With r2SCAN+rVV10, we obtain for the etch step (*Ge)GeF3 → *GeF + GeF2(g) (GeF2 leaving; once the site has reacted with 2 HF) on Ge(110):H (1 H per top Ge) (1.36 nm² surface cell) (remark: may include the relief of strain in an etched pit) a new Ge-F bond length in the product of 1.78 Å.